DFT results

RbCu2F4 in I41/a; r2SCAN meta-GGA; saturation magnetisation μ_0M_s: 0.11 T; spin polarisation at the Fermi level: -100 %
PdLi2NaCl6 in P1, #1; r2SCAN meta-GGA; saturation magnetisation μ_0M_s: 0.055 T
KTl2UCl6 in C2/m; r2SCAN+U; saturation magnetisation μ_0M_s: 0.10 T
Ni5CrO10B2 in Pmc2_1, #26; r2SCAN+U; saturation magnetisation μ_0M_s: 0.28 T; spin polarisation at the Fermi level: 100 %
CoFeTa in Imma, #74; r2SCAN meta-GGA; saturation magnetisation μ_0M_s: 0.93 T; spin polarisation at the Fermi level: 18 %
Eu4N2HBr in R-3m, #166; r2SCAN meta-GGA; saturation magnetisation μ_0M_s: 2.06 T; spin polarisation at the Fermi level: 100 %
EuSrAsBr in R3m, #160; r2SCAN+rVV10; saturation magnetisation μ_0M_s: 0.65 T; spin polarisation at the Fermi level: 99 %
La2GeSi2 in Cmcm, #63; r2SCAN meta-GGA; saturation magnetisation μ_0M_s: 0.040 T; spin polarisation at the Fermi level: -29 %
Ti3VO8 in C222; r2SCAN+U; saturation magnetisation μ_0M_s: 0.085 T
VInPbCl6 in P312, #149; r2SCAN+U+rVV10; saturation magnetisation μ_0M_s: 0.088 T
UMgNa2Se4 in P2/m, #10; r2SCAN+rVV10; saturation magnetisation μ_0M_s: 0.12 T
Nb2Se3S in P-6m2; r2SCAN+rVV10; saturation magnetisation μ_0M_s: 0.15 T; spin polarisation at the Fermi level: -56 %
EuTiSbO6 in P312; r2SCAN meta-GGA; saturation magnetisation μ_0M_s: 0.60 T
Pa2FeNiO8 in I-4, #82; r2SCAN+U; saturation magnetisation μ_0M_s: 0.16 T
EuGd2Te4 in P2/m; r2SCAN+rVV10; saturation magnetisation μ_0M_s: 0.98 T; spin polarisation at the Fermi level: 100 %
NpCaK2F8 in I-4m2, #119; r2SCAN meta-GGA; saturation magnetisation μ_0M_s: 0.19 T
Ni2GdO4 in Fd-3m, #227; r2SCAN+U; saturation magnetisation μ_0M_s: 1.40 T; spin polarisation at the Fermi level: 100 %
CaMo3O13P3 in P2_1/m, #11; r2SCAN+U; saturation magnetisation μ_0M_s: 0.13 T
WBiO4 in Cmcm, #63; r2SCAN+U; saturation magnetisation μ_0M_s: 0.14 T; spin polarisation at the Fermi level: 100 %
Np2AcO8 in C2/m, #12; r2SCAN meta-GGA; saturation magnetisation μ_0M_s: 0.066 T; spin polarisation at the Fermi level: 100 %
CaMnNiAs2 in I-4m2; r2SCAN meta-GGA; saturation magnetisation μ_0M_s: 0.46 T; spin polarisation at the Fermi level: 18 %
Ir3RhY4 in P4/mmm, #123; r2SCAN meta-GGA; saturation magnetisation μ_0M_s: 0.015 T; spin polarisation at the Fermi level: 16 %
RuSrO3 in R-3c, #167; r2SCAN meta-GGA; saturation magnetisation μ_0M_s: 0.38 T; spin polarisation at the Fermi level: -100 % [measured: RuSrO3 (orthorhombic, Pnma): saturation magnetisation = 0.25 T (0 K)]
GaNi6Co in P4/mmm, #123; r2SCAN meta-GGA; saturation magnetisation μ_0M_s: 0.73 T; spin polarisation at the Fermi level: -64 %